With transition-state theory on r²SCAN+rVV10, we obtain for the reaction O-Zr(C5H5)(NMe2)2* + H2O → O-Zr(C5H5)(NMe2)(OH)* + HNMe2 (co-reactant's ligand exchange; following O-H* + ZrCp(NMe2)3 → O-Zr(C5H5)(NMe2)2* + HNMe2; the grafted Zr is bonded to two O of the surface) on hydroxylated m-ZrO₂(1̄11), OH_br density = 4.5 nm⁻² (br = bridging) (1.33 nm² supercell) (remark: this method missed its lab check on barriers; a higher saddle may lie on the way; the barrier may be largely the molecule's release from another site) a log10 of the rate of crossing the barrier in s⁻¹ (from the gas at 1 Torr, per free site, 300 °C) of -2.9, a log10 of the rate of crossing the barrier in s⁻¹ (from the gas at 1 Torr, per free site, 400 °C) of -2.2, a log10 of the rate constant of crossing the barrier in s⁻¹ (from the adsorbed state, 100 °C) of -9.0, a log10 of the rate constant of crossing the barrier in s⁻¹ (from the adsorbed state, 200 °C) of -4.4, a log10 of the rate constant of crossing the barrier in s⁻¹ (from the adsorbed state, 300 °C) of -1.5 and a log10 of the rate constant of crossing the barrier in s⁻¹ (from the adsorbed state, 400 °C) of 0.6.

With transition-state theory on r²SCAN+rVV10, we obtain for the reaction Si-H* + MoO2Cl2 → Si-MoO2Cl* + HCl (ligand exchange on a hydrogen-ended surface) on Si(100)-(2×1), with one H on each dimer atom (1.18 nm² cell) (remark: not checked against measurements) a log10 of the rate of crossing the barrier in s⁻¹ (from the gas at 1 Torr, per free site, 100 °C) of -10.7, a log10 of the rate of crossing the barrier in s⁻¹ (from the gas at 1 Torr, per free site, 200 °C) of -8.2, a log10 of the rate of crossing the barrier in s⁻¹ (from the gas at 1 Torr, per free site, 300 °C) of -6.5, a log10 of the rate of crossing the barrier in s⁻¹ (from the gas at 1 Torr, per free site, 400 °C) of -5.3, a log10 of the rate constant of crossing the barrier in s⁻¹ (from the adsorbed state, 100 °C) of -4.0 and a log10 of the rate constant of crossing the barrier in s⁻¹ (from the adsorbed state, 200 °C) of -0.5.

Calculations on the ligand transfer F* + HCl → Cl* + HF, which hands Cl to a top Si atom (originally bonded to 3 N and 1 F) on (0001) surface of β-Si₃N₄ covered with 6.0 F/nm² and 6.0 NH/nm² (1.50 nm² supercell) with transition-state theory on ωB97M-V//r²SCAN+rVV10 with a CCSD(T) cluster correction (remark: r2SCAN+rVV10 missed its lab check on barriers) yield a log10 of the rate of crossing the barrier in s⁻¹ (from the gas at 1 Torr, per free site, 150 °C) of -23.6, a log10 of the rate of crossing the barrier in s⁻¹ (from the gas at 1 Torr, per free site, 250 °C) of -18.6, a log10 of the rate of crossing the barrier in s⁻¹ (from the gas at 1 Torr, per free site, 350 °C) of -15.2, a log10 of the rate constant of crossing the barrier in s⁻¹ (from the adsorbed state, 150 °C) of -17.0, a log10 of the rate constant of crossing the barrier in s⁻¹ (from the adsorbed state, 250 °C) of -11.6 and a log10 of the rate constant of crossing the barrier in s⁻¹ (from the adsorbed state, 350 °C) of -7.9.

Calculations on the etch step (*Ge)2(*GeH)Si(OH) + H2O(g) → (*Ge)(*GeH)Si(OH)2 + *GeH (H2O breaking the Si-Ge back bond) on H-terminated Si₀.₅Ge₀.₅(100)-(2×1) with one H per dimer atom (1.22 nm² slab cell, reaction at the Si with starting bonds of 1.66 Å to O and 2.39, 2.39 and 2.46 Å to Ge, of which the 2.39 Å one is cleaved) with transition-state theory on RPBE//r²SCAN+rVV10 (remark: r2SCAN+rVV10 missed its lab check on barriers; one random arrangement of the alloy) yield a log10 of the rate of crossing the barrier in s⁻¹ (from the gas at 1 Torr, per free site, 25 °C) of -21.2, a log10 of the rate of crossing the barrier in s⁻¹ (from the gas at 1 Torr, per free site, 250 °C) of -11.2, a log10 of the rate of crossing the barrier in s⁻¹ (from the gas at 1 Torr, per free site, 600 °C) of -5.8 and a log10 of the rate constant of crossing the barrier in s⁻¹ (from the adsorbed state, 25 °C) of -13.3.

Calculations on the etch step (*O)3SiF + HCl(g) → (*O)2SiClF + *OH (HCl breaking the Si-O back bond) on non-crystalline SiO₂ with free OH at an areal density of 1.4 nm⁻² (1.45 nm² slab cell, reaction at the Si with starting bonds of 1.58 Å to F and 1.63, 1.63 and 1.65 Å to O, of which the 1.65 Å one is cleaved) with transition-state theory on r²SCAN+rVV10 (remark: this method missed its lab check on barriers; one patch of a glass that a learned potential made; one site of one small amorphous model; other bonds change too; the surface is metastable, as it has a lower form) yield a log10 of the rate of crossing the barrier in s⁻¹ (from the gas at 1 Torr, per free site, 25 °C) of -13.8, a log10 of the rate of crossing the barrier in s⁻¹ (from the gas at 1 Torr, per free site, 250 °C) of -7.0, a log10 of the rate of crossing the barrier in s⁻¹ (from the gas at 1 Torr, per free site, 600 °C) of -3.2, a log10 of the rate constant of crossing the barrier in s⁻¹ (from the adsorbed state, 25 °C) of -11.3, a log10 of the rate constant of crossing the barrier in s⁻¹ (from the adsorbed state, 250 °C) of -1.2 and a log10 of the rate constant of crossing the barrier in s⁻¹ (from the adsorbed state, 600 °C) of 4.1.

With transition-state theory on HSE06-D3(BJ)//r²SCAN+rVV10, we obtain for the reaction SiH4(g) → SiH3* + H* (dissociative adsorption) at the two atoms of one dimer (bare Si and bare Si) on clean Si(001)-2×1 with a single P atom at the nearest non-bonded equivalent surface site (2.36 nm² supercell) (remark: r2SCAN+rVV10 missed its lab check on barriers) a log10 of the rate of crossing the barrier in s⁻¹ (from the gas at 1 Torr, per free site, 400 °C) of 4.0, a log10 of the rate of crossing the barrier in s⁻¹ (from the gas at 1 Torr, per free site, 600 °C) of 3.8, a log10 of the rate of crossing the barrier in s⁻¹ (from the gas at 1 Torr, per free site, 800 °C) of 3.7, a log10 of the rate of crossing the barrier in s⁻¹ (from the gas at 1 Torr, per free site, 1000 °C) of 3.7, a log10 of the rate constant of crossing the barrier in s⁻¹ (from the adsorbed state, 400 °C) of 10.3 and a log10 of the rate constant of crossing the barrier in s⁻¹ (from the adsorbed state, 600 °C) of 10.7.

Calculations on the reaction SiH2Cl2(g) → SiH2Cl* + Cl* (dissociative adsorption) at the two atoms of one dimer (bare Ge and bare Ge) on otherwise Cl-covered Ge(001)-2×1 (2.56 nm² cell) with transition-state theory on HSE06-D3(BJ)//r²SCAN+rVV10 with a ωB97M-V cluster correction (remark: r2SCAN+rVV10 missed its lab check on barriers) yield a log10 of the rate of crossing the barrier in s⁻¹ (from the gas at 1 Torr, per free site, 300 °C) of 0.7, a log10 of the rate of crossing the barrier in s⁻¹ (from the gas at 1 Torr, per free site, 400 °C) of 0.7, a log10 of the rate of crossing the barrier in s⁻¹ (from the gas at 1 Torr, per free site, 500 °C) of 0.8, a log10 of the rate constant of crossing the barrier in s⁻¹ (from the adsorbed state, 300 °C) of 5.1, a log10 of the rate constant of crossing the barrier in s⁻¹ (from the adsorbed state, 400 °C) of 6.1 and a log10 of the rate constant of crossing the barrier in s⁻¹ (from the adsorbed state, 500 °C) of 6.9.

Calculations on the ligand transfer F* + Hhfac → hfac* + HF, which hands hfac to a top Al atom (originally bonded to 2 O and 2 F) on fluorinated α-Al₂O₃(0001), θ(F) = 10.2 nm⁻² (1.37 nm² supercell) with transition-state theory on r²SCAN+rVV10 (remark: this method missed its lab check on barriers; the starting site has a lower form) yield a log10 of the rate of crossing the barrier in s⁻¹ (from the gas at 1 Torr, per free site, 350 °C) of 4.1, a log10 of the rate constant of crossing the barrier in s⁻¹ (from the adsorbed state, 150 °C) of 5.5, a log10 of the rate constant of crossing the barrier in s⁻¹ (from the adsorbed state, 250 °C) of 6.8 and a log10 of the rate constant of crossing the barrier in s⁻¹ (from the adsorbed state, 350 °C) of 7.7.

With transition-state theory on ωB97M-V//r²SCAN+rVV10, we obtain for the etch step CH3Cl(g) → CH3 (on 1 O and 1 Sr) + Cl (on 2 Sr) (CH3Cl breaking its C-Cl bond) on clean SrO-terminated (001) surface of tetragonal SrTiO₃ (1.21 nm² supercell) (remark: not checked against measurements) a log10 of the rate of crossing the barrier in s⁻¹ (from the gas at 1 Torr, per free site, 25 °C) of -14.0, a log10 of the rate of crossing the barrier in s⁻¹ (from the gas at 1 Torr, per free site, 250 °C) of -7.1, a log10 of the rate of crossing the barrier in s⁻¹ (from the gas at 1 Torr, per free site, 600 °C) of -3.2, a log10 of the rate constant of crossing the barrier in s⁻¹ (from the adsorbed state, 25 °C) of -10.6, a log10 of the rate constant of crossing the barrier in s⁻¹ (from the adsorbed state, 250 °C) of -0.8 and a log10 of the rate constant of crossing the barrier in s⁻¹ (from the adsorbed state, 600 °C) of 4.4.

With transition-state theory on ωB97M-V//r²SCAN+rVV10, we obtain for the reaction C2H4(g) → C2H4* (addition to dangling bonds; one C atom bonds to each site) at two neighbouring atoms of a step's edge (bare C and bare C) on bilayer-stepped 4H-SiC(0001), otherwise H-saturated (2.62 nm² supercell) (remark: r2SCAN+rVV10 missed its lab check on barriers; a spin crossing wasn't calculated; a structure isn't fully relaxed; its electronic state is in doubt) a log10 of the rate of crossing the barrier in s⁻¹ (from the gas at 1 Torr, per free site, 1100 °C) of 1.6, a log10 of the rate of crossing the barrier in s⁻¹ (from the gas at 1 Torr, per free site, 1350 °C) of 1.9 and a log10 of the rate of crossing the barrier in s⁻¹ (from the gas at 1 Torr, per free site, 1600 °C) of 2.1.

With transition-state theory on rev-vdW-DF2//r²SCAN+rVV10, we obtain for the reaction SiH2Cl2(g) → SiHCl2* + H* (dissociative adsorption) at the two atoms of one dimer (bare Si and bare Si) on clean Si(001)-2×1 with a single As atom at the nearest non-bonded equivalent surface site (2.36 nm² supercell) (remark: r2SCAN+rVV10 missed its lab check on barriers) a log10 of the rate of crossing the barrier in s⁻¹ (from the gas at 1 Torr, per free site, 400 °C) of 1.7, a log10 of the rate of crossing the barrier in s⁻¹ (from the gas at 1 Torr, per free site, 600 °C) of 1.6, a log10 of the rate of crossing the barrier in s⁻¹ (from the gas at 1 Torr, per free site, 800 °C) of 1.6, a log10 of the rate of crossing the barrier in s⁻¹ (from the gas at 1 Torr, per free site, 1000 °C) of 1.7, a log10 of the rate constant of crossing the barrier in s⁻¹ (from the adsorbed state, 400 °C) of 10.4 and a log10 of the rate constant of crossing the barrier in s⁻¹ (from the adsorbed state, 600 °C) of 10.8.

Calculations on the reaction AsH3(g) → AsH2* + H* (dissociative adsorption; AsH2 goes to the Ga atom and H to the Ge atom) at the two atoms of one dimer (bare Ge and bare Ga) on adsorbate-free Ge(001)-(2×1) (2.56 nm² supercell) with transition-state theory on HSE06-D3(BJ)//r²SCAN+rVV10 (remark: r2SCAN+rVV10 missed its lab check on barriers; a higher saddle may lie on the way) yield a log10 of the rate of crossing the barrier in s⁻¹ (from the gas at 1 Torr, per free site, 300 °C) of 3.0, a log10 of the rate of crossing the barrier in s⁻¹ (from the gas at 1 Torr, per free site, 400 °C) of 3.1 and a log10 of the rate of crossing the barrier in s⁻¹ (from the gas at 1 Torr, per free site, 500 °C) of 3.1.

With transition-state theory on RPBE//r²SCAN+rVV10, we obtain for the ligand transfer F* + AlCl(CH3)2 → Cl* + AlF(CH3)2, which hands Cl to a top Zr atom (originally bonded to 6 F; already with 1 Cl in place of as many F) on β-ZrF4(100) (1.54 nm² cell) (remark: r2SCAN+rVV10 missed its lab check on barriers; a higher saddle may lie on the way; a lower path may exist; the products lie above the transition state) a log10 of the rate of crossing the barrier in s⁻¹ (from the gas at 1 Torr, per free site, 350 °C) of -5.1, a log10 of the rate constant of crossing the barrier in s⁻¹ (from the adsorbed state, 150 °C) of 3.8, a log10 of the rate constant of crossing the barrier in s⁻¹ (from the adsorbed state, 250 °C) of 5.4 and a log10 of the rate constant of crossing the barrier in s⁻¹ (from the adsorbed state, 350 °C) of 6.5.

Calculations on the etch step NF3(g) → F (on 2 Hf) + NF2 (on 1 Hf) (NF3 breaking its N-F bond) on bare monoclinic HfO2(001) (1.06 nm² cell) with transition-state theory on rev-vdW-DF2//r²SCAN+rVV10 (remark: not checked against measurements; the surface is metastable, as it has a lower form) yield a log10 of the rate of crossing the barrier in s⁻¹ (from the gas at 1 Torr, per free site, 250 °C) of 4.3 and a log10 of the rate of crossing the barrier in s⁻¹ (from the gas at 1 Torr, per free site, 600 °C) of 3.6.

Calculations on the reaction H2(g) + Cl* → H* + HCl(g) (exchange with a surface group; the two bonds swap partners) at a surface Si atom on Cl-covered Si0.75Ge0.25(001)-2×1, strained to the lattice of Si (−1.0%) (2.36 nm² cell) with transition-state theory on HSE06-D3(BJ)//r²SCAN+rVV10 (remark: not checked against measurements; one random arrangement of the alloy) yield a log10 of the rate of crossing the barrier in s⁻¹ (from the gas at 1 Torr, per free site, 400 °C) of -10.5, a log10 of the rate of crossing the barrier in s⁻¹ (from the gas at 1 Torr, per free site, 600 °C) of -7.1, a log10 of the rate of crossing the barrier in s⁻¹ (from the gas at 1 Torr, per free site, 800 °C) of -5.0 and a log10 of the rate of crossing the barrier in s⁻¹ (from the gas at 1 Torr, per free site, 1000 °C) of -3.5.